Cs2KRhH6 (Fm-3m) was studied in DFT (PBEsol), where its mean electron mass equals 0.81 m_e.
Sr2BiI (R-3m) was studied in PET-OMat-S (machine-learned potential), where its volume equals 42.2 Å³/atom.
SrPb2Br5Cl (Cm) was studied in DFT (r2SCAN), where its energy of formation equals -1.67 eV/atom.
BaRh2O6 (P-31m) was studied in DFT (PBEsol), where its volume equals 14.4 Å³/atom.
Within HISS+SOC, HfCu4Al (F-43m) is found to have a density of states within about 0.2 eV of the Fermi level of 0.361 states/eV per atom.
Within DFT (r2SCAN), TiGe (P63/mmc) (remark: without LO-TO splitting) is found to have a top optical phonon of 308 cm-1.
Within hybrid DFT (HSE06), LaAgZnGa2 (F222) is found to have a volume of 20.6 Å³/atom.
TaNiCo (P63/mmc) was studied in hybrid DFT (HSE06), where its elastic constant C44 equals 29.80 GPa, its Poisson's ratio (Hill average) equals 0.405, its longitudinal speed of sound in a polycrystal equals 4.900 km/s, its transverse speed of sound in a polycrystal equals 1.958 km/s and its elastic Debye temperature equals 284.0 K.
Zn4Hg3S6Se (R3m) (external pressure of 1 GPa) was studied in DFT (r2SCAN) (remark: without LO-TO splitting), where its top optical phonon equals 343 cm-1.
TiZrSSe3 (P1) was studied in r2SCAN+D3(BJ), where its highest zone-centre vibration of the computed cell equals 323.9 cm⁻¹.
Within N12-SX, BaAg2F8 (I422) is found to have a computed smallest direct gap of 4.067 eV.
Mo3S5Se (P3m1) was studied in HSE06+D3(BJ) (remark: doubtful), where its mean electron mass equals 0.58 m_e.
Within DFT (PBEsol), Li3TaS4 (P-43m) is found to have a lowest optical phonon at the zone centre (negative if imaginary) of 88.46 cm⁻¹, a mean electronic relative permittivity of 3.046, a long-wavelength refractive index (mean over directions) of 1.745 and a birefringence (extraordinary less ordinary index) of 0.000.
Ti8Mo2NiPt (I4/mmm) was studied in EAM (force field), where its volume equals 16.5 Å³/atom.
γ-TaNO (-4.5% uniaxial deformation along [001]) was studied in r2SCAN+D3(BJ), where its energy relative to the unstrained cell equals 24.74 meV/atom and its uniaxial stress, positive in tension equals -12.40 GPa.
Within DFT (LDA), HfB (P21/m) is found to have a density of states within about 0.4 eV of the Fermi level of 0.545 states/eV per atom.
ScTiSi (P4/nmm) was studied in WC, where its density of states within about 0.2 eV of the Fermi level equals 0.861 states/eV per atom.
Within rVV10, SnFBr (C2/m) (external pressure of 2 GPa) is found to have a computed smallest direct gap of 1.942 eV.
Within LDA (VWN), CaPbTeBr2 (P2/m) is found to have a hole mass (harmonic mean over directions) of 0.749 m_e.
Cs2InBiIBr5 (P1) was studied in DFT (PBEsol), where its density equals 4.561 g/cm³, its mean distance to the nearest neighbour equals 3.053 Å, its lattice constant a equals 8.201 Å, its lattice constant b equals 8.211 Å, its lattice constant c equals 8.265 Å and its mean distance from the Cs site to its 6 nearest neighbours equals 3.813 Å.
HfAgPtZn (I-4m2) was studied in hybrid DFT (HSE06), where its bulk modulus equals 152 GPa.
CrSiTe3 (R-3) (+1.6% uniaxial deformation along [1-100]) was studied in PET-OMat-S+D3(BJ) (machine-learned potential), where its energy relative to the unstrained cell equals 1.583 meV/atom and its uniaxial stress, positive in tension equals 1.265 GPa.
BeLiVO4 (I-4) ((100) in-plane biaxial strain of +1.5%) was studied in optB88-vdW, where its volume equals 11.3 Å³/atom.
Within hybrid DFT (HSE06), Ga3PSb2 (I-4m2) (external pressure of 1 GPa) is found to have a computed smallest direct gap of 0.929 eV.